{"compound": "Pd2Se3Tl", "space_group": "No. 164", "method": "DFT-r2SCAN", "κ_ph,a (300 K, r2SCAN BTE) [W m-1 K-1]": 1.98, "κ_ph(300 K) parallel to b from the Peierls–Boltzmann equation at the r²SCAN level [W m-1 K-1]": 1.98, "c-axis phonon thermal conductivity κ_ph at room temperature (Boltzmann transport equation, r²SCAN meta-GGA) [W m-1 K-1]": 0.36, "phonon mean free path at 50% cumulative lattice thermal conductivity at room temperature (BTE, r2SCAN) [nm]": 18.5, "isotropic average of the lattice thermal conductivity tensor at room temperature without isotopic disorder (phonon Boltzmann equation, r2SCAN meta-GGA) [W m-1 K-1]": 1.49, "four-phonon scattering fraction for heat-carrying modes at room temperature from the Boltzmann transport equation with r2SCAN [%]": 14.8}
{"compound": "In2MgSc5", "space_group": "No. 38", "method": "DFT-r2SCAN", "remark": "the magnetic order is undecided", "net magnetization [μB per atom]": 0.32}
{"compound": "Fe12Mn17", "space_group": "No. 217", "method": "DFT-r2SCAN", "mean atomic volume [Å³ per atom]": 13.1}
{"compound": "PbSeSnTe", "space_group": "No. 160", "method": "r2SCAN+rVV10", "volumetric mass density [g/cm3]": 7.29, "energy relative to competing phases [meV atom⁻¹]": 26, "E_coh per atom [eV per atom]": 3.40}